Simulation summary

According to PET-OMat-S (machine-learned potential), SnCa<sub>2</sub>N<sub>2</sub> [C2/m] has a bulk elastic modulus of 68 GPa. At the MACE-MPA-0 (machine-learned potential) level, IrTiHf<sub>2</sub>O<sub>8</sub> [C2/m] shows a Voigt–Reuss–Hill shear modulus of 84.72 GPa, a Hill Young's modulus E<sub>H</sub> of 224.8 GPa, a ν<sub>VRH</sub> of 0.327, an isotropic aggregate V<sub>P</sub> of 6.258 km s⁻¹, a polycrystalline transverse sound velocity of 3.174 km s⁻¹ and a Θ<sub>D</sub> (elastic) of 463.5 K. According to mBEEF, Ni<sub>2</sub>TaCd [P4/mmm] has a ΔE<sub>f</sub> of -0.12 eV atom⁻¹. According to DFT-HSE06, Al<sub>2</sub>Ru<sub>6</sub>Ni<sub>3</sub>Ir [P3m1] has a calculated band gap E<sub>g</sub> of 0.00 eV. At the optB86b-vdW level, ordered Ga$_{0.75}$Al$_{0.125}$In$_{0.125}$As$_{0.875}$Sb$_{0.125}$ [Cm] (uniaxial [001] strain of -1.5%, laterally clamped) shows a calculated band gap E<sub>g</sub> of 0.28 eV. At the rev-vdW-DF2 level, ZnSc<sub>2</sub>GeO<sub>5</sub> [P3m1] shows a ΔE<sub>f</sub> of -2.48 eV atom⁻¹. At the DFT-r2SCAN level, Ta<sub>2</sub>PbK<sub>2</sub>O<sub>7</sub> [I4/mmm] shows a ΔE<sub>f</sub> of -2.61 eV atom⁻¹. According to DFT-r2SCAN, Ru<sub>5</sub>IrTaTi [Pmm2] has a cell volume per atom of 14.3 Å³/atom. At the HSEsol level, V<sub>6</sub>TaZr [Amm2] (lattice fixed to that of ZrTaNb<sub>6</sub>) (remark: doubtful: a control may not isolate what it is meant to, or may not be quite as described) shows a N(E) within ~0.2 eV of E<sub>F</sub> of 0.713 states/eV per atom. According to DFT-PBEsol, ZnIn2Se4 [P-42m] (remark: doubtful) has a static ε<sub>r</sub> of 11.9. At the SCAN+rVV10 level, ZrMgK<sub>2</sub>Se<sub>3</sub>S [C2/m] (C2/m ordering, 50% unlike pairs) shows an orientationally averaged effective hole mass (harmonic average) of 0.528 m₀. According to SCAN, Al<sub>2</sub>Rh [I4/mmm] has a ΔE<sub>f</sub> of -0.94 eV atom⁻¹.